With r2SCAN meta-GGA, we obtain for a F interstitial defect in tetragonal Al4Si in I4/m, No. 87 an Eb of one added F atom of 2.34 eV, a lattice volume expansion due to a single fluorine interstitial of 15.1 Å^3 and a change in total cell magnetisation on addition of one fluorine atom of 0.00 μ_B.

With r2SCAN meta-GGA, we obtain for a F interstitial defect in tetragonal Hf3Si in P4_2/n, No. 86 an Eb of one added F atom of 3.52 eV, a lattice volume expansion due to a single fluorine interstitial of 6.8 Å^3 and a change in total cell magnetisation on addition of one fluorine atom of 0.00 μ_B.

Calculations on a F interstitial defect in monoclinic BaAu2Zn3 in C2/m, No. 12 with r2SCAN meta-GGA yield an Eb of one added F atom of 4.91 eV, a lattice volume expansion due to a single fluorine interstitial of 10.5 Å^3 and a change in total cell magnetisation on addition of one fluorine atom of 0.00 μ_B.

With r2SCAN meta-GGA, we obtain for a F interstitial defect in MnP-type palladium monogermanide (remark: with the framework broken) an Eb of one added F atom of 0.60 eV.

With r2SCAN meta-GGA, we obtain for a F interstitial defect in orthorhombic ScNiP in Pnma, No. 62 an Eb of one added F atom of 1.43 eV, a lattice volume expansion due to a single fluorine interstitial of 14.0 Å^3 and a change in total cell magnetisation on addition of one fluorine atom of 0.00 μ_B.

Calculations on a F interstitial defect in tetragonal Sr2Pt4Si2As in I-4m2, No. 119 with r2SCAN meta-GGA (remark: with the framework broken) yield an Eb of one added F atom of 2.95 eV.

With r2SCAN meta-GGA, we obtain for interstitial F in La3Co in Pnma an Eb of one added F atom of 5.65 eV, a lattice volume expansion due to a single fluorine interstitial of 3.4 Å^3 and a change in total cell magnetisation on addition of one fluorine atom of 0.58 μ_B.

Calculations on interstitial F in rutile TiO2 in P42/mnm with r2SCAN meta-GGA (remark: with the framework broken) yield an Eb of one added F atom of -1.27 eV.

With r2SCAN meta-GGA, we obtain for a F interstitial defect in tetragonal EuNiIn5 in P4/mmm, No. 123 an Eb of one added F atom of 3.07 eV, a lattice volume expansion due to a single fluorine interstitial of 4.9 Å^3 and a change in total cell magnetisation on addition of one fluorine atom of 0.00 μ_B.

With r2SCAN meta-GGA, we obtain for a F interstitial defect in rhombohedral Co3Ni2 in R-3m, No. 166 an Eb of one added F atom of -0.81 eV, a lattice volume expansion due to a single fluorine interstitial of 14.9 Å^3 and a change in total cell magnetisation on addition of one fluorine atom of 0.86 μ_B.

With r2SCAN meta-GGA, we obtain for interstitial F in Sc5Ni4Si6 in Immm an Eb of one added F atom of 3.02 eV, a lattice volume expansion due to a single fluorine interstitial of 9.9 Å^3 and a change in total cell magnetisation on addition of one fluorine atom of 0.00 μ_B.

Calculations on a F interstitial defect in orthorhombic Gd2WO6 in P2_12_12_1, No. 19 with r2SCAN+U yield an Eb of one added F atom of 0.88 eV, a lattice volume expansion due to a single fluorine interstitial of 7.8 Å^3 and a change in total cell magnetisation on addition of one fluorine atom of 1 μ_B.

With r2SCAN meta-GGA, we obtain for a F interstitial defect in orthorhombic Nb3SiC in Cmcm, No. 63 an Eb of one added F atom of 1.25 eV, a lattice volume expansion due to a single fluorine interstitial of 8.7 Å^3 and a change in total cell magnetisation on addition of one fluorine atom of 0.00 μ_B.

Calculations on a F interstitial defect in tetragonal Ga2MoO6 in P4_2/mnm, No. 136 with r2SCAN meta-GGA (remark: with one O atom pushed out of its site, may include the filling of a band, with the framework broken) yield an Eb of one added F atom of -0.41 eV.

With BEEF-vdW, we obtain for a F interstitial defect in tetragonal SrMg8Ga4 in I4/mmm, No. 139 an Eb of one added F atom of 4.72 eV, a lattice volume expansion due to a single fluorine interstitial of 1.7 Å^3 and a change in total cell magnetisation on addition of one fluorine atom of 0.00 μ_B.

Calculations on a F interstitial defect in monoclinic Zr8CO3 in C2/m, No. 12 with DFT (PBEsol) yield an Eb of one added F atom of 3.76 eV, a lattice volume expansion due to a single fluorine interstitial of 7.6 Å^3 and a change in total cell magnetisation on addition of one fluorine atom of 0.00 μ_B.

Calculations on interstitial F in Al8Ge in I4/mmm with revTPSS yield an Eb of one added F atom of 2.23 eV, a lattice volume expansion due to a single fluorine interstitial of 15.7 Å^3 and a change in total cell magnetisation on addition of one fluorine atom of 0.00 μ_B.

Calculations on interstitial F in HfTi3N2 in Amm2 with r2SCAN meta-GGA yield an Eb of one added F atom of 3.02 eV, a lattice volume expansion due to a single fluorine interstitial of 3.6 Å^3 and a change in total cell magnetisation on addition of one fluorine atom of 0.00 μ_B.

With r2SCAN meta-GGA, we obtain for a F interstitial defect in rhombohedral HfTaC2 in R-3m, No. 166 an Eb of one added F atom of -1.62 eV, a lattice volume expansion due to a single fluorine interstitial of 11.0 Å^3 and a change in total cell magnetisation on addition of one fluorine atom of 0.00 μ_B.

With r2SCAN meta-GGA, we obtain for interstitial F in orthorhombic LaInO3 in Pnma (remark: with the framework broken) an Eb of one added F atom of 0.36 eV.

With r2SCAN meta-GGA, we obtain for interstitial F in Ti4TaN4 in I4/m (remark: with one N atom pushed out of its site, with the framework broken) an Eb of one added F atom of 2.37 eV.

Calculations on a F interstitial defect in tetragonal Cu8Si in I4/mmm, No. 139 with r2SCAN meta-GGA (remark: with the framework broken) yield an Eb of one added F atom of 0.37 eV.

Calculations on a F interstitial defect in rock-salt chromium nitride in Fm-3m, No. 225 with r2SCAN+U yield an Eb of one added F atom of -3.18 eV, a lattice volume expansion due to a single fluorine interstitial of 14.0 Å^3 and a change in total cell magnetisation on addition of one fluorine atom of 1 μ_B.

Calculations on a F interstitial defect in monoclinic NiPdSi2 in P2_1/m, No. 11 with r2SCAN meta-GGA (remark: with the framework broken) yield an Eb of one added F atom of 0.65 eV.